First-principles data

Calculations on PtSnHfSeS5 (P1) with rVV10 (remark: doubtful: the cell and its end members may not have kept one structure) yield a HfSnPtS6–HfSnPtSe6 mixing energy (P312 endmembers as reference) of -3.849 meV per atom. Calculations on PtSnHfSe5S (P1) with r²SCAN+rVV10 (remark: doubtful: the cell and its end members may not have kept one structure) yield a HfSnPtS6–HfSnPtSe6 mixing energy (P312 endmembers as reference) of -3.771 meV per atom.